Simulation summary

Na6Fe3(PO4)4 (I-43d, cubic) by r2SCAN+U (remark: the magnetic order is undecided) -> total magnetic moment per atom 0.00 μB per atom